DFT results

Task: estimate the r²SCAN+U result for K4Pu2Br9 (space group P-3c1).
Answer: Pu local moment 5.19 Bohr magnetons

Q: What does r²SCAN+rVV10 give for TiVSe4 (space group C2/m)?
A: The Ti local moment is 0.10 Bohr magnetons and the V local moment is 1.32 Bohr magnetons.

Q: What does r²SCAN give for Y12Fe6Al (space group Im-3)?
A: The Y local moment is -0.14 Bohr magnetons, the Fe local moment is 2.27 Bohr magnetons and the Al local moment is 0.03 Bohr magnetons.

Task: estimate the r²SCAN result for Cs2NaHgF6 (space group Fm-3m).
Answer: Hg local moment 0.29 Bohr magnetons and F local moment 0.12 Bohr magnetons